Task: estimate the DFT (r2SCAN) result for a fluorine–phosphorus defect pair (F_{i}–P_{N}) in wurtzite GaN [P63mc] (charge -1, Cs symmetry, local vibrational mode: the 4th highest of 9, mostly of atoms other than the defect's F, in a phonon gap) (remark: its lab check passed, but had no case like this; the structure may be metastable in r2SCAN).
Answer: harmonic frequency 511 cm^-1 and harmonic LVM frequency for ¹⁵N instead of ¹⁴N at one nitrogen located 2.40 Å from the defect fluorine 499 cm^-1

Task: estimate the harmonic transition-state theory on r2SCAN+rVV10//rev-vdW-DF2 result for the reaction CH3CH2OH* → CH3CH2O* + H* on Mo(110) precovered with 1.1 PhMe per nm² (1.75 nm² cell) (remark: the same calculation in rev-vdW-DF2 missed its lab check on clean surfaces' barriers).
Answer: decadic logarithm of the forward rate coefficient in s⁻¹ at 200 °C 12.5, decadic logarithm of the forward rate coefficient in s⁻¹ at 300 °C 12.6, decadic logarithm of the forward rate coefficient in s⁻¹ at 400 °C 12.7 and log10 kb (s⁻¹ per site, unit coverages) at 300 °C -3.4

Task: estimate the r2SCAN+rVV10 result for tetragonal (P42/nmc) HfO2 with Sr on 6.25% of the cation sites and W on 6.25% of the cation sites (stress-free, one quasi-random Hf28Sr2W2O64 cell) (remark: not checked against measurements; the tetragonal cell is distorted, and is tetragonal only on average).
Answer: K_VRH 216 GPa and Hill average of the shear modulus, μH 76 GPa

Q: What does HSE06 on r2SCAN geometries give for a Zn atom (bonded to 3 O and 1 H; to 4 O without the defect; 1.77 Å from the defect) at an O vacancy holding one H (charge -1; as H on metal; the missing O was bonded to 1 In and 2 Zn; nearest metals Zn at 1.7 Å, In at 1.9 Å, Zn at 2.0 Å, Zn at 3.1 Å and Zn at 3.4 Å) in amorphous indium zinc oxide with an atomic In:Zn ratio of 1:1 (remark: such values missed their lab check; a learned potential made the glass; it may ionize in a larger cell; metals trap two of the electrons, and in HSE06 such forms are almost never as stable as charge +1)?
A: The ⁶⁷Zn quadrupolar coupling constant C_Q is -21.0 MHz.

Q: What does RPBE//r2SCAN+rVV10 give for the reaction Ta-O-H* + AlMe3 → Ta-O-AlMe2* + CH4 (next cycle's ligand exchange; following O-H* + TaCl5 → O-TaCl4* + HCl and then O-TaCl4* + H2O → O-TaCl3(OH)* + HCl and then O-TaCl3(OH)* + H2O → O-TaCl2(OH)2* + HCl and then O-TaCl2(OH)2* + H2O → O-TaCl(OH)3* + HCl and then O-TaCl(OH)3* + H2O → O-Ta(OH)4* + HCl; the grafted Ta is bonded to one O and one OH of the surface) on α-cristobalite SiO2(101) slab with 4.9 single Si–OH groups per square nanometer of surface (computational cell spanning 1.63 nm^2) (remark: not checked against measurements)?
A: The reactant Ead (negative for exothermic adsorption) is -0.49 eV, the overall reaction energy ΔE (isolated reactants → isolated products) is -1.71 eV, the energy of the separated products relative to the separated reactants for the best site identified is -2.16 eV, the ΔE_rxn from separated reactants to products still adsorbed on the surface is -1.66 eV and the energy cost of releasing the product molecule from the surface into the gas phase is -0.05 eV.

Q: What does ωB97M-V/SMD//B3LYP-D4 give for the third intermediate in the aqueous cleavage of the Si-O bond of Si(OH)2-O in the ring Si(OH)2O(SiH2O)3 (a cluster model of SiO2) by HF with HCl (3 further explicit waters, etchant at 1 mol/L, its parts already together, associative path; at this point: adduct)?
A: The Wiberg bond order between the central Si and the leaving O is 0.35, the q_IAO(central Si) is 1.93 e, the leaving O atom charge (IAO) is -0.85 e and the Wiberg bond order of the new Si–F bond is 0.54.

Task: estimate the harmonic transition-state theory on r2SCAN+rVV10//rev-vdW-DF2 result for the elementary step Rh(CH2CHCH2)(CO)2* → Rh(CH2CHCH2)(CO)* + CO* over Rh(111) in the presence of 2.0 preadsorbed CH2CHCH2 species per nm² (periodic surface cell of 1.01 square nanometres) (remark: the same calculation in rev-vdW-DF2 missed its lab check on clean surfaces' barriers; no saddle, as the path falls straight to the products; the slab's lower magnetic state isn't used; may be too fast, as any rise to the separated fragments isn't counted).
Answer: decadic logarithm of the forward rate coefficient in s⁻¹ at 200 °C 13.0, decadic logarithm of the forward rate coefficient in s⁻¹ at 300 °C 13.1, decadic logarithm of the forward rate coefficient in s⁻¹ at 400 °C 13.1 and log10 of the reactive sticking coefficient at 300 °C, neglecting site blocking by the layer 0.0

Q: What does HSE06 on r2SCAN+rVV10 geometries give for zinc blende Al0.67Sc0.33N with As on 4.17% of the anion sites (stress-free, one quasi-random Al32Sc16N46As2 cell) (remark: this method missed its lab check)?
A: The theoretical band-gap energy (counting any defect levels) is 2.91 eV.

Q: What does hybrid DFT (HSE06) give for Bi on Ga's site in beta-Ga2O3 [C2/m] (charge +1, spin 1/2, on the Ga site with 6 O at a mean 2.00 Å, about Cs symmetry, nucleus: O with 2 Ga at 1.86 to 1.97 Å and 1 Bi at 2.14 Å, 2.14 Å from the atom with the most spin, mean of 2 alike)?
A: The isotropic part of the ¹⁷O hyperfine tensor is -67.0 MHz, the ¹⁷O dipolar hyperfine coupling T (A∥ = a_iso + 2T) is -27.1 MHz, the ¹⁷O quadrupolar coupling constant CQ is 5.44 MHz, the asymmetry of the EFG tensor is 0.18, the ∫(ρ↑ − ρ↓) dV over the atom's Voronoi cell is 0.156 electrons and the s contribution to the site's PAW-sphere spin magnetisation is 0.009 electrons.

Task: estimate the optB88-vdW//rev-vdW-DF2 result for CH3CH2OH* → CH2CH2OH* + H* on Ru(0001) with 1.9 chd per nm² (1.59 nm² cell, chd: 1,3-cyclohexadiene) (remark: not checked against measurements).
Answer: ΔE_rxn (species adsorbed separately) 0.06 eV

Task: estimate the r2SCAN+rVV10 result for C2H4 adsorbed on bare wurtzite ZnO(10-10) (coverage 0.75 per nm², intact).
Answer: shortest adsorbate–surface C–Zn distance 2.36 angstrom, largest change in C-C bond length on adsorption 0.018 angstrom and largest change in C-H bond length on adsorption 0.003 angstrom

Q: What does HSE06 on r2SCAN geometries give for an O atom (bonded to 1 Ga and 3 Zn; 3.50 Å from the defect) at interstitial H (charge +1; as a hydroxyl; nearest metals Zn at 2.5 Å, Zn at 2.5 Å, Zn at 2.6 Å, Ga at 3.1 Å and In at 3.6 Å) in amorphous mixed oxide of indium, gallium and zinc in the atomic proportions 1:3:6 (remark: such values missed their lab check; a learned potential made the glass; includes a lasting rearrangement of the glass)?
A: The ¹⁷O quadrupole coupling C_Q (eQV_zz/h) is 2.36 MHz.